compound & system & method & remark & effective charge of a metal atom over its polar displacement [e] \\
\hline
an NbOI2-type monolayer of NbOClBr (Cl above, Br below) & relaxed from a polar start & DFT-LDA & not checked against measurements & 10.8 \\